PBEsol gives the (100) surface of TiNbO4 [I-4m2] (3.9 Å film) a density of states within about 0.2 eV of the Fermi energy of 0.368 states/eV per atom.
PW91 gives a (010)-oriented surface of WMo [Cmmm] (9.0 Å thick film) (remark: doubtful) a density of states within about 0.2 eV of the Fermi energy of 0.894 states/eV per atom.
PBE predicts that the (010) surface of TaNbWC3 [Imm2] (4.4 Å film) has a density of states within about 0.2 eV of the Fermi energy of 0.494 states/eV per atom.
PBE gives CuAl [P4/mmm] a density of states within about 0.2 eV of the Fermi energy of 0.346 states/eV per atom.